DFT results

Within r2SCAN, TiCu5 (space group F-43m, #216) is found to have an atomic volume of 12.5 A^3/atom.
Within r²SCAN+rVV10, KMo3Te9 (space group Cm, #8) is found to have an atomic volume of 30.4 A^3/atom.
MgPd5In3Si (space group R3m, #160) (wavelength: 800, thickness: 10) was studied in PBEsol, where its b* equals 6, its metric chroma (C*) equals 7, its flat-surface absorptance averaged over the solar spectrum equals 34 %, its daylight transmittance at a film thickness of 10 nm equals 43 %, its energy width of the hyperbolic regime equals 0.00 eV and its 800 nm reflectivity contrast between light polarizations equals 6 points.
corundum-type Rh2O3 was studied in Boltzmann equation in PBEsol, where its directionally averaged lattice thermal conductivity κ_l at room temperature from the phonon BTE with PBEsol force constants equals 62.49 W m⁻¹ K⁻¹.
Within HSE06, Rb2PtSe2 (space group Immm) is found to have a calculated E_gap of 2.06 eV.
Within r2SCAN, Na2HgS2 (space group Ibam, #72) is found to have a net magnetization of 0.00 μ_B/atom.
Within r²SCAN+rVV10, TlPO3 (space group P-421c) is found to have a theoretical density of 5.75 g cm⁻³, a decomposition energy (negative if stable) of 27 meV atom⁻¹ and a cohesive energy of 4.87 eV atom⁻¹.
Tl4SnS3 (space group P4/ncc, #130) was studied in HSE06, where its calculated min. direct gap equals 0.88 eV.
Within r2SCAN, CaF2-type CoSi2 is found to have a flat-surface absorptance averaged over the solar spectrum of 42 %, a plasmonic quality factor −ε_1/ε_2 at 633 nm of 0.00, a power reflection coefficient at 633 nm of 24 %, a 633 nm reflectivity contrast between light polarizations of 0 points and a principal plasma energy ratio ħω_p,mid/ħω_p,max of 1.
scheelite-type YVO4 was studied in r2SCAN, where its electron effective mass equals 3.79 m₀.
Within r²SCAN+rVV10, K2Tl2SiTe4 (space group Cc, #9) is found to have a theoretical density of 5.33 g cm⁻³, a decomposition energy (negative if stable) of 22 meV atom⁻¹ and a cohesive energy of 3.00 eV atom⁻¹.
Within r2SCAN, HgInAlTe4 (space group I-4) is found to have a heat of formation of -0.45 eV atom⁻¹.
Sr2Pb3 (space group P4/mbm, #127) was studied in r²SCAN, from the optical spectrum, where its Drude plasma energy ħω_p equals 3.90 eV.
Within PBEsol, at 300 K with vibrations, Y3Ru (space group Pnma, #62) is found to have a PBEsol volume at room temperature including vibrational effects of 25.92 A^3/atom.
β-MoSi2 (space group P6222, #180) was studied in r2SCAN, where its net magnetization equals 0.00 μ_B/atom.
Within r2SCAN, Cs3P11 (space group R32, #155) is found to have a net magnetization of 0.00 μ_B/atom.